## Li4Ba2SrCaP4 (C2/m), +1.5% uniaxial strain along [100]
DFT-PBEsol results
reciprocal of the direction-averaged inverse hole effective mass: 0.223 m0
elastic strain energy: 0.818 meV per atom
uniaxial stress (tension positive): 0.826 GPa

## monoclinic C5H13Cl3N2Cd (No. 4)
optB88-vdW results
remark: doubtful
reciprocal of the direction-averaged inverse hole effective mass: 3.464 m0

## 3R-CCl2Lu2
DFT-r2SCAN results
reciprocal of the direction-averaged inverse hole effective mass: 0.981 m0

## Cd3Zn3SeTe5 (P3m1)
DFT-PBEsol results
remark: doubtful: the gap is so narrow that the bands may be inverted
reciprocal of the direction-averaged inverse hole effective mass: 0.170 m0

## trigonal BaK2MnO8V2 (No. 164), -2% biaxial strain in the (11-20) plane
DFT-PBEsol results
remark: doubtful
reciprocal of the direction-averaged inverse hole effective mass: 6.647 m0

## tetragonal MgO2Zn (No. 122), +1.5% biaxial strain in the (001) plane, other dimensions held
LAK results
reciprocal of the direction-averaged inverse hole effective mass: 1.149 m0

## cubic BaTiO3 (Pm-3m), at 4 GPa
optB88-vdW results
remark: doubtful
reciprocal of the direction-averaged inverse hole effective mass: 1.099 m0

## CsAuSe2 (P4/mbm), at 2 GPa
DFT-r2SCAN results
reciprocal of the direction-averaged inverse hole effective mass: 0.945 m0